| crystal | space group | system | theory | remark | surface energy [J/m2] |
|---|---|---|---|---|---|
| Pd5 Se4 | P21/c | (010) slab, 4.6 Å thick film | DFT-HSE06 | doubtful: it includes the strain energy of another functional's geometry | 0.69 |
| In1 Sb2 Se1 | P-1 | (010) slab, 14.0 Å thick film | DFT-r2SCAN | - | 0.05 |
| Ca1 Cu1 O2 | Cmmm | (110) slab, 13.5 Å thick film | HISS | doubtful: it includes the strain energy of another functional's geometry | 1.38 |
| Al2 Au1 Sc3 | P4/mmm | (110) slab, 12.0 Å thick film | PET-OMat-S (machine-learned potential) | - | 1.20 |
| BaIrAs2 | Cmcm | (001) surface, 9.0 Å film | HSEsol | doubtful: it includes the strain energy of another functional's geometry | 0.82 |
| PbSnS2 | Pmmn | (100) surface, 8.2 Å film | DFT-HSE06 | doubtful: it includes the strain energy of another functional's geometry | 0.09 |
| IrRh8 | I4/mmm | (001) surface, 7.6 Å film | DFT-r2SCAN | - | 2.80 |
| Ni2 Si1 | P4/nmm | (100) slab, 11.9 Å thick film | DFT-HSE06 | doubtful: it includes the strain energy of another functional's geometry | 1.99 |
| InGaS2 | P21/m | (010) surface, 5.5 Å film | r2SCAN+rVV10 | - | 0.41 |
| Ag1 In2 Sc3 | P-3m1 | (10-10) slab, 8.5 Å thick film | r2SCAN+rVV10 | - | 1.39 |
| Ba1 In3 Mg1 | I-4m2 | (100) slab, 4.8 Å thick film | DFT-PBEsol | - | 0.72 |
| Ag3 Li1 O6 Ru2 | C2/m | (010) slab, 4.4 Å thick film | DFT-PBEsol | - | 1.39 |